DFT results

orthorhombic AsPd4Sb2Tl (Imm2); r²SCAN; average Bader charge of Pd: -0.28 e; average Bader charge of Tl: 0.33 e; average Bader charge of Sb: 0.42 e; average Bader charge of As: -0.04 e
orthorhombic AcGaLa2N4 (Cmcm); r²SCAN; average Bader charge of La: 1.84 e; average Bader charge of Ga: 1.31 e; average Bader charge of Ac: 2.02 e; average Bader charge of N: -1.76 e
tetragonal CScY2Zn (P4/mmm); r²SCAN; average Bader charge of Y: 1.58 e; average Bader charge of Sc: 1.45 e; average Bader charge of Zn: -2.18 e; average Bader charge of C: -2.42 e
monoclinic S8Sr3Y4 (C2/m); r2SCAN+rVV10; average Bader charge of Sr: 1.45 e; average Bader charge of Y: 1.91 e; average Bader charge of S: -1.50 e
rhombohedral Au4BaGa2Mg (R-3m); r²SCAN; average Bader charge of Ba: 1.33 e; average Bader charge of Mg: 1.63 e; average Bader charge of Au: -0.97 e; average Bader charge of Ga: 0.46 e
monoclinic Rb2Sc2Se6U (C2/m); r2SCAN+rVV10; average Bader charge of Rb: 0.81 e; average Bader charge of Sc: 1.82 e; average Bader charge of U: 1.99 e; average Bader charge of Se: -1.21 e
Hf2CoRhBi2 (Pm); r²SCAN; average Bader charge of Hf: 1.58 e; average Bader charge of Co: -0.97 e; average Bader charge of Rh: -1.38 e; average Bader charge of Bi: -0.40 e
tetragonal Au3Ca2Ge4Mg (P-4m2); r²SCAN; average Bader charge of Ca: 1.45 e; average Bader charge of Mg: 1.58 e; average Bader charge of Au: -1.06 e; average Bader charge of Ge: -0.32 e
Sr6PdP2N (P21/c); r2SCAN+rVV10; average Bader charge of Sr: 1.33 e; average Bader charge of Pd: -1.83 e; average Bader charge of P: -2.08 e; average Bader charge of N: -2.02 e
rhombohedral Co2La3Ni7 (R-3m); r²SCAN; average Bader charge of La: 1.22 e; average Bader charge of Co: -0.12 e; average Bader charge of Ni: -0.49 e
tetragonal AsLaSe (I4/mmm); r2SCAN+rVV10; average Bader charge of La: 1.75 e; average Bader charge of As: -0.55 e; average Bader charge of Se: -1.20 e
orthorhombic Ga2Rh2Sr3 (Pbcm); r²SCAN; average Bader charge of Sr: 1.26 e; average Bader charge of Rh: -1.34 e; average Bader charge of Ga: -0.55 e
cubic Br6CsTa (F-43m); r2SCAN+rVV10; average Bader charge of Cs: 0.86 e; average Bader charge of Ta: 2.33 e; average Bader charge of Br: -0.53 e
BiFeSe (P21/c); r²SCAN; average Bader charge of Bi: 0.23 e; average Bader charge of Fe: 0.54 e; average Bader charge of Se: -0.77 e
orthorhombic Ba4Pd3Si (Pmm2); r²SCAN; average Bader charge of Ba: 1.14 e; average Bader charge of Pd: -1.19 e; average Bader charge of Si: -0.99 e
monoclinic B2CaMoO6 (C2/c); r2SCAN+U; average Bader charge of Ca: 1.65 e; average Bader charge of Mo: 2.46 e; average Bader charge of B: 2.42 e; average Bader charge of O: -1.49 e
C6H13N3O9S2 (P-1); r2SCAN+rVV10; average Bader charge of C: 0.46 e; average Bader charge of H: 0.43 e; average Bader charge of O: -1.37 e; average Bader charge of N: -1.26 e; average Bader charge of S: 3.93 e
tetragonal AlAu2BaGa (I-4m2); r²SCAN; average Bader charge of Ba: 1.33 e; average Bader charge of Au: -1.61 e; average Bader charge of Ga: 0.38 e; average Bader charge of Al: 1.52 e
tetragonal Mo2NbW5 (I4/mmm); r²SCAN; average Bader charge of Nb: 0.80 e; average Bader charge of W: -0.19 e; average Bader charge of Mo: 0.07 e
monoclinic ClIPtTe (P21/m); r2SCAN+rVV10; average Bader charge of Pt: -0.31 e; average Bader charge of Te: 0.83 e; average Bader charge of I: 0.07 e; average Bader charge of Cl: -0.59 e
orthorhombic Ag3CsTb2Te5 (Cmcm); r2SCAN+rVV10; average Bader charge of Cs: 0.77 e; average Bader charge of Ag: 0.12 e; average Bader charge of Tb: 1.77 e; average Bader charge of Te: -0.93 e
orthorhombic Na2PbSeTe (Cmcm); r2SCAN+rVV10; average Bader charge of Na: 0.83 e; average Bader charge of Pb: 0.84 e; average Bader charge of Te: -1.35 e; average Bader charge of Se: -1.15 e
orthorhombic CoLa2Ni (Amm2); r²SCAN; average Bader charge of La: 1.09 e; average Bader charge of Co: -1.02 e; average Bader charge of Ni: -1.17 e
monoclinic Br8NaNpPb2 (P2/m); r2SCAN+U; average Bader charge of Na: 0.89 e; average Bader charge of Pb: 1.23 e; average Bader charge of Np: 2.01 e; average Bader charge of Br: -0.67 e